First-principles data

ordered In<sub>0.5</sub>Ga<sub>0.5</sub>As (P4/mmm, No. 123); MACE-MPA-0 (machine-learned potential); bulk modulus: 67 GPa
GaIr<sub>2</sub>TiLa (I-4m2, No. 119); r²SCAN-L; density of states within about 0.2 eV of the Fermi energy: 0.832 states/eV per atom
Be<sub>2</sub>Si<sub>2</sub>As<sub>3</sub>P (C2, No. 5); MACE-MPA-0+D3(BJ) (machine-learned potential); bulk modulus: 93 GPa
V4AuC2S (P-6m2); r2SCAN; unit-cell parameter a: 3.042 Å; c-axis length: 11.79 Å; ρ<sub>calc</sub>: 8.031 g/cm^3; average nearest-neighbor distance ⟨d<sub>NN</sub>⟩: 2.171 Å; minimum nearest-neighbour distance: 2.002 Å
hexagonal-diamond Ge, chlorine on a lattice site, on 1 of 36 sublattice sites; PBEsol; substitution energy: 1.40 eV
Zn<sub>5</sub>VHf<sub>6</sub> (Cmmm, No. 65); PBEsol; net magnetization: 0.07 Bohr magnetons per atom
TlRbS (P3m1, No. 156), (11-20) surface plane, slab thickness = 10.7 Å; BLYP (remark: doubtful: it includes the strain energy of another functional's geometry); E<sub>surf</sub>: 0.13 J/m2
Au<sub>2</sub>CaSr<sub>3</sub>P<sub>2</sub> (Cm, No. 8); HSE06; volume per atom: 31.2 A^3/atom
NiYbSb half-Heusler; r2SCAN (remark: 4f moments left out); density of states within about 0.4 eV of the Fermi energy: 0.917 states/eV per atom; maximum local spin moment: 0.000 μ_B
RhTaP (Pnma, No. 62), (0 1 0) surface plane, slab thickness = 5.6 Å; PBEsol; density of states within about 0.2 eV of the Fermi energy: 0.743 states/eV per atom
BiCuCa (P-62m, No. 189); r2SCAN; volume per atom: 23.6 A^3/atom
Rh<sub>2</sub>Cs<sub>2</sub>Se<sub>3</sub>S (Cm, No. 8); LDA (remark: doubtful: it includes the strain energy of another functional's geometry); mixing enthalpy with respect to R-3m CsRhSe<sub>2</sub> and R-3m CsRhS<sub>2</sub>: 8.270 meV atom⁻¹
ZnNiPd<sub>2</sub>Sc<sub>4</sub> (R-3m, No. 166), neutral scandium antisite on the zinc site, pure-element reservoirs, 32-atom supercell; r2SCAN; defect formation energy: 1.74 eV
Li<sub>3</sub>NaC<sub>2</sub>O<sub>6</sub> (P-3m1, No. 164); HSE06; volume per atom: 10.8 A^3/atom
WMo9 (P4/mmm), (110) surface, 8.9 Å film; r2SCAN (remark: doubtful); density of states within about 0.2 eV of the Fermi energy: 0.858 states/eV per atom
AlCrTiC (P-6m2, No. 187), neutral aluminum antisite on the chromium site, 32-atom host supercell; HISS; density of states within about 0.4 eV of the Fermi energy: 0.198 states/eV per atom; spin polarization near the Fermi level: -13.75 %; net magnetic moment of the simulation cell (spin only): 13.36 μ_B; maximum local spin moment: 2.475 μ_B
Pt3NiSe8 (R-3m), P substituting for Se (next to 3 Pt), 1 in 32; LDA; density of states within about 0.4 eV of the Fermi energy: 0.282 states/eV per atom
ScCaAsO (Pmma, No. 51), substitutional phosphorus impurity at the oxygen site, on 1 of 8 sublattice sites; PBEsol; density of states within about 0.4 eV of the Fermi energy: 0.228 states/eV per atom
UOTe (P4/nmm, No. 129), neutral missing uranium atom, pure-element reservoirs, 24-atom supercell; PBEsol; defect formation energy: 2.57 eV
Pt<sub>14</sub>CoV (P4/mmm, No. 123), neutral boron interstitial, 32-atom host supercell; LDA; density of states within about 0.4 eV of the Fermi energy: 1.181 states/eV per atom; spin polarization near the Fermi level: -9.13 %; net magnetic moment of the simulation cell (spin only): 6.26 μ_B; maximum local spin moment: 1.981 μ_B
InNbTi<sub>2</sub> (Fm-3m, No. 225), substitutional lead impurity at the indium site, on 1 of 8 sublattice sites; r2SCAN; density of states within about 0.4 eV of the Fermi energy: 0.882 states/eV per atom
WVNb<sub>2</sub>C<sub>3</sub> (R3m, No. 160), neutral tungsten antisite on the vanadium site, 28-atom host supercell; N12; density of states within about 0.4 eV of the Fermi energy: 0.408 states/eV per atom
Ti6O7 (C2/m); SCAN+rVV10; density of states within about 0.4 eV of the Fermi energy: 0.385 states/eV per atom
Al<sub>2</sub>Cr<sub>3</sub>TaC<sub>2</sub> (P3m1, No. 156), neutral oxygen interstitial, pure-element reservoirs, 32-atom supercell; PBEsol; defect formation energy: -2.35 eV